Task: estimate the DFT-HSE06 result for monoclinic F7NbSr in P2_1/m.
Answer: theoretical band-gap energy 6.86 eV

Q: What does DFT-HSE06 give for triclinic ordered CuAl0.5In0.5Se0.5S0.5Te in P1?
A: The hole effective mass m_h* harmonically averaged over directions is 0.304 mₑ and the energy of mixing ΔE_mix (reference states: Cu2Al2SeSTe2 and Cu2In2SeSTe2, both in space group C2) is 1.808 meV/atom.

Q: What does MACE-MPA-0 (machine-learned potential) give for Ba2Zn3 in Immm?
A: The bulk modulus is 24 GPa.

Q: What does DFT-HSE06 give for Hg6S2SeTe3 in P3m1?
A: The theoretical band-gap energy is 0.00 eV.

Q: What does DFT-r2SCAN give for CdMg7S5Se3 in P3m1?
A: The static k value is 6.8.

Task: estimate the mBEEF result for hexagonal BaCdPb in P6_3/mmc.
Answer: theoretical band-gap energy 0.00 eV

Q: What does DFT-HSE06 give for rhombohedral CuNbO3 in R-3 (on the lattice of CuVO3)?
A: The average nearest-neighbor distance is 1.889 Å and the avg. NN distance at the Nb site (3 neighbors) is 1.858 Å.

Task: estimate the mTASK result for HfSSe in P3m1 (-0.8% biaxial strain in the (0001) plane).
Answer: theoretical minimum direct band gap 1.881 eV

Q: What does DFT (LDA) give for orthorhombic Co2Ni2SnY in Cmmm?
A: The average volume per atom is 14.2 Å³ per atom.

Q: What does r2SCAN+SOC give for orthorhombic CuYZn in Cmcm?
A: The E_form is -0.33 eV/atom.

Task: estimate the DFT-r2SCAN result for hexagonal NScSnTi in P-6m2.
Answer: E_form -1.28 eV/atom

Q: What does DFT-PBEsol give for rhombohedral CCu2Sc2 in R-3m (on the lattice of Sc2Ag2C)?
A: The out-of-plane (c-axis) ρλ product is 40.92 10⁻¹⁶ Ω m².

Task: estimate the rVV10 result for InAlSe2Te in Cm (-1.6% biaxial strain in the (001) plane) (remark: without LO-TO splitting).
Answer: highest-frequency Γ mode without LO–TO splitting 304 cm⁻¹

Task: estimate the DFT (LDA) result for tetragonal TiC (titanium monocarbide) in I4/mmm.
Answer: D(E) averaged from about 0.4 eV below to about 0.4 eV above E_F 0.167 states/eV per atom and maximum zone-centre vibrational frequency of the computational cell 615.4 cm⁻¹

Q: What does r2SCAN+D3(BJ) give for rhombohedral BrH2La in R-3m (at 4.5 GPa)?
A: The average volume per atom is 16.8 Å³ per atom.

Q: What does DFT-r2SCAN give for ScMn2Si2 in I4/mmm (remark: doubtful)?
A: The average volume per atom is 14.7 Å³ per atom.

Q: What does SevenNet-0 (machine-learned potential) give for tetragonal ordered Sr0.75Ca0.25F2 in I4/mmm?
A: The lowest optical-branch frequency at the BZ center (negative for an imaginary mode) is 96.84 cm⁻¹.

Q: What does r2SCAN+D3(BJ) give for rhombohedral NSnTi2 in R3m?
A: The basal-plane ρλ is 9.679 10⁻¹⁶ Ω m².

Task: estimate the DFT-r2SCAN result for monoclinic GeS2 (germanium(IV) sulfide) in P2_1.
Answer: E_form -0.31 eV/atom
When GeS2 (phase not stated) is measured, the formation enthalpy is -125.4 kJ/mol, or -0.4332 eV/atom (298 K).

Task: estimate the DFT-HSE06 result for rhombohedral CsKS in R-3m (on the lattice of CsRbS).
Answer: theoretical band-gap energy 2.86 eV

Q: What does DFT-r2SCAN give for Pb3CdTe4 in Pmmm (+2% biaxial strain in the (001) plane)?
A: The lowest optical-branch frequency at the BZ center (negative for an imaginary mode) is -56.73 cm⁻¹.

Q: What does r2SCAN+D3(BJ) give for tetragonal Ga2MgSrZn in I-4m2 (at 2 GPa)?
A: The D(E) averaged from about 0.2 eV below to about 0.2 eV above E_F is 0.378 states/eV per atom.

Q: What does DFT-r2SCAN give for trigonal Co2Sn3 in P-3m1 (on the lattice of Co2In3)?
A: The D(E) averaged from about 0.2 eV below to about 0.2 eV above E_F is 0.475 states/eV per atom.

Q: What does DFT-r2SCAN give for Mg6IrRh2Cu3 in C2/m (at 12 GPa)?
A: The average volume per atom is 13.5 Å³ per atom.